Computed values

Ti substituting for Si (Ti(Si)) in β-Si3N4 (neutral charge state) was studied in PBEsol (partly with r²SCAN force constants) + T-matrix (remark: not checked against measurements; this method makes the pure crystal's conductivity far too high), where its resonant frequency of phonon–defect scattering equals 5.0 THz. The O atom (of those within 4 Å) whose 1s level changes most at an O vacancy holding two H (charge 0) in amorphous 1:1:4 indium-gallium-zinc oxide was studied in r²SCAN ΔSCF (remark: not checked against measurements; a learned potential made the glass; some sites include a lasting rearrangement of the glass), where its average O 1s binding energy shift of 4 sites with respect to the O average in the defect-free film equals -0.02 eV, its O 1s BE shift vs. the defect-free film's O mean (lowest of 4 sites) equals -0.41 eV, its highest O 1s core-level shift among 4 sites, relative to the mean O 1s binding energy of the defect-free film equals 0.45 eV and its 1σ width of the O 1s core-level shift (CLS) distribution for 4 sites equals 0.36 eV. Within PBE0-D3(BJ), gaseous Zr(NMe2)2(OiPr)2 is found to have a d_min(Zr-N), central atom to ligand of 2.039 Å, a max. Zr-N bond length (central atom to ligand) of 2.050 Å, a Zr-O bond length (central atom to ligand) of 1.938 Å, an intrinsic atomic orbital charge on the central Zr of 1.49 e and a Bader charge of the central Zr atom of 2.51 e. the aqueous cleavage of the Si-N bond of Si(NHSiH3)3-NH2 (a cluster model of silicon nitride) by H2F3⁻ (3 further explicit waters, etchant at 1 mol/L, associative path) was studied in ωB97M-V/C-PCM//B3LYP-D4 (remark: this method missed its lab check; ωB97M-V's Si-N barriers are far below those from measured etch rates), where its ΔG‡(25 °C, largest rise from reactants or any earlier minimum) equals 35.8 kJ/mol and its log10 of the Eyring rate constant per bond (s⁻¹) at 25 °C and 1 M etchant equals 6.5. Within transition-state theory on PBE0-D3(BJ), the gas-phase reaction SeH(vinyl) → SeH2 + C2H2 (remark: not checked against measurements) is found to have a common logarithm of the unimolecular rate coefficient in the high-pressure limit (s⁻¹), 200 °C of -22.1, a common logarithm of the unimolecular rate coefficient in the high-pressure limit (s⁻¹), 300 °C of -15.6 and a common logarithm of the unimolecular rate coefficient in the high-pressure limit (s⁻¹), 400 °C of -11.1. a shorted capacitor of wurtzite ZnO (0001) between Ta-ended TaN(111) electrodes (8 cation planes thick, rock-salt TaN strained to fit the film, single domain) was studied in RPBE on r²SCAN+rVV10 geometries (remark: the same calculation in HSE06 missed its lab check; an interface reacted; sensitive to the k-mesh; carriers spilled into the film in r2SCAN+rVV10, so barriers and fields reflect a pinned band edge, not the interface), where its φBn at the interface where P points from the electrode into the film equals -0.32 eV, its electron barrier Φe at the interface with positive bound polarization charge equals -0.33 eV, its φBp at the interface where P points from the electrode into the film equals 1.23 eV and its φBp at the interface where P points from the film into the electrode equals 1.24 eV. *SiBrCl3 → *SiBrCl2 + *Cl on Mo5Si3(110) (Si-terminated) was studied in optB88-vdW//rev-vdW-DF2 (remark: not checked against measurements), where its energy of reaction with all species adsorbed separately equals -1.57 eV. Within r²SCAN+rVV10, RuO4 adsorbed on a full inhibitor layer of HCOOH (bound by HCOOH + OH* → CHO2* + H2O; 1.4 per nm²), less one molecule per cell, on methylated amorphous SiO2 (a model of SiOCH), with 2.8 Si-CH3 and 1.4 OH per nm² (1.45 nm² cell) (remark: one patch of a glass that a learned potential made; the slab may have a lower form) is found to have a shortest O–C distance between the molecule and an inhibitor (O in the molecule, C in the inhibitor) of 2.84 Å, a vertical distance of the precursor's Ru above the undisturbed layer's highest heavy atom of -0.8 Å and a Bader charge of the adsorbate of -0.04 e. Within ωB97M-V//ωB97X-D3(BJ), the gas-phase dissociation TaCl(OMe)⁺ → Ta(OMe) + Cl⁺ (remark: not checked against measurements) is found to have a D(0 K) of 11.09 eV. V substituting for Al at the (111) coherent twin boundary in Al in Fm-3m, no. 225 was studied in PBEsol on r²SCAN geometries (remark: not checked against measurements; the reference site may not be converged; this method finds another magnetic state), where its ΔE_seg (site adjacent to the fault plane, nearest position, negative = segregation favored) equals -0.008 eV. Within r2SCAN meta-GGA, an O atom (bonded to 2 In and 2 Zn; 2.93 Å from the defect) at interstitial H (charge +1; as a hydroxyl; nearest metals In at 2.5 Å, In at 2.7 Å, In at 2.8 Å, Zn at 2.8 Å and In at 2.9 Å) in amorphous In-Ga-Zn oxide (In:Ga:Zn = 2:1:2) (remark: not checked against measurements; a learned potential made the glass; includes a lasting rearrangement of the glass; without the cell's charged background, about 0.2 eV higher per unit of positive charge; with the core hole its sign may differ) is found to have an initial-state ΔBE(O 1s) vs. the O mean in the defect-free film of 0.15 eV and an O 1s binding energy shift in the initial-state approximation, relative to the same atom without the defect of 0.11 eV. gaseous WS (name: tungsten monosulfide) was studied in CCSD(T)//ωB97X-D3(BJ) (remark: not checked against measurements; includes a large, rough spin-orbit shift; a ground state's spin is unsure), where its first vertical ionization energy equals 7.54 eV and its AIE equals 7.55 eV. Within ωB97M-V//ωB97X-D3(BJ), gaseous Co(NO) (name: nitrosylcobalt) (remark: spin-contaminated) is found to have a Co 3d contribution to the orbital occupied by the extra electron at the optimized anion geometry of 88 %, a Co 4s contribution to the orbital occupied by the extra electron at the optimized anion geometry of 6 %, a N 2p contribution to the orbital occupied by the extra electron at the optimized anion geometry of 4 % and an RMS orbital radius of the additional electron in the relaxed negative ion of 1.0 Å. WF6/m-HfO2(-111) (clean surface) (coverage 0.76 per nm², reacted: split into WF5 (on Hf and O) and F (on Hf), 1 W-F bond opened) was studied in HSE06-D3//r²SCAN+rVV10 (remark: not checked against measurements; other products may be lower), where its reactive adsorption energy from the gas (negative if exothermic) equals -2.96 eV. Within r²SCAN with a full core hole, a hydroxyl's O at interstitial H (charge +1) in amorphous 3:1:1 indium-gallium-zinc oxide (remark: such values missed their lab check; a learned potential made the glass; some sites include a lasting rearrangement of the glass) is found to have a site-averaged O K-edge XANES onset energy (16 sites, 0.25 Mb cross-section criterion, 1 eV broadening, energy scale aligned with the measured ZnO peak) of 533.24 eV, a 16-site minimum of the O K-shell photoabsorption threshold Eth (0.25 Mb crossing, 1 eV smearing, calibrated to the experimental ZnO peak position) of 532.61 eV, a photon energy at which the O K-edge absorption cross-section rises to 0.25 Mb (highest of 16 sites, 1 eV broadening, calibrated on the experimental ZnO peak) of 534.00 eV, a 1σ(E_onset) for O K-edge absorption over 16 sites of 0.37 eV, an O K-edge NEXAFS centroid position (528 to 548 eV, broadened by 1 eV, energy axis calibrated on the experimental ZnO peak, mean of 16 absorbing sites) of 539.22 eV and a centre of gravity of the oxygen K-edge X-ray absorption from 528 to 548 eV, with 1 eV broadening and the energy scale set by the measured ZnO peak, smallest of 16 site values of 538.78 eV. The reaction AsH3(g) → AsH2* + H* (dissociative adsorption) at the two atoms of one dimer (bare Si and bare Si) on clean (001)-oriented Si0.75Ge0.25 surface with a 2×1 surface unit cell (in-plane supercell area 2.41 nm²) was studied in transition-state theory on RPBE//r²SCAN+rVV10 (remark: r2SCAN+rVV10 missed its lab check on barriers; one random arrangement of the alloy), where its log k (base 10, s⁻¹) referenced to the adsorbed state, T = 800 °C equals 10.2 and its log k (base 10, s⁻¹) referenced to the adsorbed state, T = 1000 °C equals 10.6.